Sn substituting for Ge in plane 4 (site 3, 2 Ge and 2 Si neighbors) at the a-Ti₀.₃₃(Si,Ge)0.67/Si₀.₅Ge₀.₅ interface, sample 3
functional: PET-MAD (a learned potential, unrelaxed)
segregation energy relative to the bulk: -0.232 eV